DFT results

| compound | space group | theory | energy separation between the two highest valence bands [eV] |
|---|---|---|---|
| Sr₂MoO₅ | #12 | r2SCAN | 0.35 |